First-principles data

Sc₂GeSiO₇ in #8, (010) biaxial strain, ε_∥ = +2.4%, ε_⊥ = 0 by PBEsol -> mean electron mass 2.48 m_e
SrCaCu₂O₄ (strontium calcium copper oxide) in #139, +0.5% equibiaxial strain in (001) by PBE (remark: doubtful) -> strain normal to the (001) plane -0.206 %
W₃MoSe₆Te₂ in #6 by SevenNet-l3i5+D3(BJ) (machine-learned potential) -> lowest optical phonon at the zone centre (negative if imaginary) 13.96 cm⁻¹
spinel CdAl₂O₄ in #227, uniaxially strained by +0.8% along [001] by LDA (remark: doubtful) -> hole mass (harmonic mean over directions) 0.719 m_e
CrPb₂O₅ (chromium lead oxide) in #12, uniaxial strain ∥ [100]: +1.6%, transverse dimensions constant by r2SCAN -> mean distance to the nearest neighbour 1.891 Å, shortest distance from Cr to its first shell of neighbours 1.639 Å, longest distance from Cr to its first shell of neighbours 1.656 Å
VRuSi (vanadium ruthenium silicide) in #216, using the VNiSi cell parameters by MACE-MPA-0 (machine-learned potential) -> lowest optical phonon at the zone centre (negative if imaginary) 323.1 cm⁻¹
Ba₂ZrTiO₆ (barium zirconium titanium oxide) in #123, uniaxially strained by +2% along [001] by PBEsol0 -> calculated smallest direct gap 4.131 eV
LiBiCr₄O₈ (lithium bismuth chromium oxide) in #119, uniaxial strain ∥ [100]: +3.6%, transverse dimensions constant by PBEsol -> net moment 0.00 μB/atom
MgZnO2 in P-6m2, -2.25% biaxial strain in the (10-10) plane by GW (G₀W₀@PBE) -> calculated band gap 2.95 eV; vs measured: Mg0.5Zn0.5O (alloy): band gap 4.5 eV (film, metastable solid solution)
AuCrSe₂ (gold chromium selenide) in #164 by PBE -> net moment 0.77 μB/atom
ZnSnN2 in R3m by PBE+D3(BJ) -> bulk modulus 128 GPa
intermetallic CoPtCu₆ in #187, (0001) biaxial strain, ε_∥ = +1.5%, ε_⊥ = 0 by PBE -> density of states within about 0.2 eV of the Fermi level 0.825 states/eV per atom, spin polarisation near the Fermi level -61.94 %, largest spin moment on one atom 1.616 μB, mean in-plane stress, positive in tension 5.049 GPa